Computed values

DFT-r2SCAN predicts that Zr3TiO8 (P-43m) (-1.6% equibiaxial strain in (001)) has a minimum optical phonon frequency ω_min at the Γ point (imaginary modes negative) of 137.7 cm^-1, a direction-averaged optical dielectric constant of 5.324, an isotropically averaged refractive index n(λ → ∞) of 2.308 and an optical birefringence (extraordinary minus ordinary) of -0.011.
DFT-r2SCAN gives rhombohedral In2O3 (+0.75% equibiaxial strain in (11-20)) a minimum optical phonon frequency ω_min at the Γ point (imaginary modes negative) of 126.0 cm^-1, a direction-averaged optical dielectric constant of 4.497 and an isotropically averaged refractive index n(λ → ∞) of 2.121. Experiment gives unstrained In2O3 (Ia-3) an electronic permittivity of 4.08 (single crystal) and a refractive index of 2.043 (single crystal, at 800 nm).
DFT (LDA) predicts that MgLa2SnO6 (R-3) has a minimum optical phonon frequency ω_min at the Γ point (imaginary modes negative) of -56.73 cm^-1, a direction-averaged optical dielectric constant of 4.667, an isotropically averaged refractive index n(λ → ∞) of 2.160 and an optical birefringence (extraordinary minus ordinary) of -0.081.
PET-OMat-S (machine-learned potential) gives Rb2MnCl4Br2 (I4/mmm) (keeping the K2MnCl4Br2 lattice) a minimum optical phonon frequency ω_min at the Γ point (imaginary modes negative) of 30.30 cm^-1.
SevenNet-l3i5 (machine-learned potential) predicts that CdHe2TiF6 (Fm-3m) has a minimum optical phonon frequency ω_min at the Γ point (imaginary modes negative) of -136.0 cm^-1.
PET-OMat-S+D3(BJ) (machine-learned potential) gives As2S2Se (R-3m) (keeping the Sb2S2Se lattice) a minimum optical phonon frequency ω_min at the Γ point (imaginary modes negative) of -128.9 cm^-1.
DFT-HSE06 predicts that Mg2YPt2 (I4/mmm) has a minimum optical phonon frequency ω_min at the Γ point (imaginary modes negative) of 82.97 cm^-1.
PET-OMat-S (machine-learned potential) predicts that HfTiNi2Ge4 (P4mm) has a minimum optical phonon frequency ω_min at the Γ point (imaginary modes negative) of 89.26 cm^-1.
PET-OMat-S (machine-learned potential) gives L12 TiPt3 (Pm-3m) (under 4 GPa pressure) a minimum optical phonon frequency ω_min at the Γ point (imaginary modes negative) of 106.2 cm^-1.
DFT-r2SCAN predicts that Co4CuAgAl2 (Cmmm) ((001) plane strained biaxially by +4.5%, remaining dimensions unchanged) has a minimum optical phonon frequency ω_min at the Γ point (imaginary modes negative) of 78.28 cm^-1.
DFT-PBEsol gives Na2PbBr4 (Cmmm) a minimum optical phonon frequency ω_min at the Γ point (imaginary modes negative) of 35.67 cm^-1, a direction-averaged optical dielectric constant of 3.625 and an isotropically averaged refractive index n(λ → ∞) of 1.904.
DFT-r2SCAN gives As2O2Te (I4/mmm) a minimum optical phonon frequency ω_min at the Γ point (imaginary modes negative) of -260.0 cm^-1.
MACE-MPA-0 (machine-learned potential) predicts that SnGe (P3m1) has a minimum optical phonon frequency ω_min at the Γ point (imaginary modes negative) of 34.73 cm^-1.
PET-OMAD-S (machine-learned potential) gives In2Al (C2/m) (keeping the In2Sn lattice) (remark: doubtful: it relaxed to a cell whose proportions differ from the given one's by over 8%) a minimum optical phonon frequency ω_min at the Γ point (imaginary modes negative) of 36.01 cm^-1.
PET-MAD-S 1.6+D3(BJ) (machine-learned potential) gives AgSbS (C2/m) a minimum optical phonon frequency ω_min at the Γ point (imaginary modes negative) of 29.83 cm^-1.
DFT-PBEsol gives Zn6SSe5 (P3m1) a minimum optical phonon frequency ω_min at the Γ point (imaginary modes negative) of 32.64 cm^-1, a direction-averaged optical dielectric constant of 7.047, a lattice thermal conductivity at 300 K, averaged over x, y and z of 13.50 W/(m K), a κ_lat ⊥ c at 300 K of 14.40 W/(m K), a κ_l,avg (300 K, no isotope scattering) of 14.03 W/(m K) and an isotropically averaged refractive index n(λ → ∞) of 2.655.